Computed values

DFT (r2SCAN) predicts that the Ca 2p photoelectron line of CaIrO3 (calcium iridate) in No. 63 (reference: calcium, in space group 225) has an EB referred to the Fermi level of 344.94 eV, a core-level shift (CLS) of -1.26 eV, a ΔBE (initial-state contribution) of -3.00 eV and a core-hole screening contribution to the binding energy shift of 1.74 eV. DFT (r2SCAN) gives the Y 3d photoelectron line of YSi2 (yttrium disilicide) in No. 191 (reference: yttrium, in space group 194) an EB referred to the Fermi level of 156.20 eV, a core-level shift (CLS) of 0.40 eV, a ΔBE (initial-state contribution) of 0.20 eV and a core-hole screening contribution to the binding energy shift of 0.19 eV. DFT (r2SCAN) predicts that the Rh 3d photoelectron line of GdRh2Si2 in No. 139 (reference: rhodium, in space group 225) has an EB referred to the Fermi level of 307.67 eV, a core-level shift (CLS) of 0.47 eV, a ΔBE (initial-state contribution) of 0.06 eV and a core-hole screening contribution to the binding energy shift of 0.40 eV. DFT (r2SCAN) gives the Ti 2p photoelectron line of TiTa3N4 in No. 221 (reference: titanium, in space group 194) an EB referred to the Fermi level of 454.56 eV, a core-level shift (CLS) of 0.76 eV, a ΔBE (initial-state contribution) of 1.09 eV and a core-hole screening contribution to the binding energy shift of -0.33 eV. DFT (r2SCAN) predicts that the N 1s photoelectron line of Ti4CN3 in No. 221 (reference: TiN, in space group 225) has an EB referred to the Fermi level of 397.04 eV, a core-level shift (CLS) of -0.13 eV, a ΔBE (initial-state contribution) of -0.10 eV and a core-hole screening contribution to the binding energy shift of -0.03 eV. DFT (r2SCAN) predicts that the Pt 4f photoelectron line of L12 Pt3Ga (reference: platinum, in space group 225) has an EB referred to the Fermi level of 71.39 eV, a core-level shift (CLS) of 0.32 eV, a ΔBE (initial-state contribution) of -0.08 eV and a core-hole screening contribution to the binding energy shift of 0.39 eV. DFT (r2SCAN) gives the W 4f photoelectron line of CrW3S8 in No. 187 (reference: tungsten, in space group 229) an EB referred to the Fermi level of 32.09 eV, a core-level shift (CLS) of 0.69 eV, a ΔBE (initial-state contribution) of 0.42 eV and a core-hole screening contribution to the binding energy shift of 0.27 eV. DFT (r2SCAN) predicts that the Te 3d photoelectron line of Nb3Te in No. 223 (reference: NiTe2, in space group 164) has an EB referred to the Fermi level of 574.35 eV, a core-level shift (CLS) of 1.73 eV, a ΔBE (initial-state contribution) of 1.20 eV and a core-hole screening contribution to the binding energy shift of 0.52 eV. DFT (r2SCAN) gives the N 1s photoelectron line of Cr3IrN in No. 221 (reference: TiN, in space group 225) an EB referred to the Fermi level of 397.18 eV, a core-level shift (CLS) of 0.01 eV, a ΔBE (initial-state contribution) of -0.07 eV and a core-hole screening contribution to the binding energy shift of 0.08 eV. DFT (r2SCAN) gives the Cr 2p core level of Cr2B in I4/mcm (reference: chromium, in space group 229) an EB referred to the Fermi level of 574.11 eV, a core-level shift (CLS) of -0.15 eV, a ΔBE (initial-state contribution) of -0.11 eV and a core-hole screening contribution to the binding energy shift of -0.04 eV. DFT (r2SCAN) gives the Ti 2p photoelectron line of Ti2Pd3 in No. 63 (reference: titanium, in space group 194) an EB referred to the Fermi level of 454.52 eV, a core-level shift (CLS) of 0.72 eV, a ΔBE (initial-state contribution) of 0.87 eV and a core-hole screening contribution to the binding energy shift of -0.15 eV. DFT (r2SCAN) predicts that the Si 2p core level of La2Ni3Si2 in P21/c (reference: silicon, in space group 227) has an EB referred to the Fermi level of 98.23 eV, a core-level shift (CLS) of -0.56 eV, a ΔBE (initial-state contribution) of -0.22 eV and a core-hole screening contribution to the binding energy shift of -0.34 eV.